Computed values

According to r2SCAN+rVV10, the reaction Ru(C5H5)(CO)2* + H2 → RuH(C5H5)(CO)2* + H* (with that H on an atom that held the fragment, and then RuC7H6O2 leaves to the gas) on amorphous SiO2 with 4.1 OH per nm², carrying the product of O-H* + RuCpEt(CO)2 → O-Ru(C5H5)(CO)2* + C2H6 (supercell area of 1.45 nm²) (remark: one patch of a glass that a learned potential made; the precursor's own reaction is doubtful; the slab has a lower form) has a length of the H-O bond created by the reaction, measured in the product of 0.99 Å and a length of the Ru-H bond created by the reaction, measured in the product of 1.60 Å.
According to r2SCAN+rVV10, the reaction ethanedithiol → C2H5S2* + H* (by S-H scission; ethanedithiol = 1,2-ethanedithiol) on a-HfO2 with a surface OH coverage of 6.7 per nm² (supercell area of 1.19 nm²) (remark: one patch of a glass that a learned potential made) has a length of the H-O bond created by the reaction, measured in the product of 1.06 Å and a length of the S-Hf bond created by the reaction, measured in the product of 2.72 Å.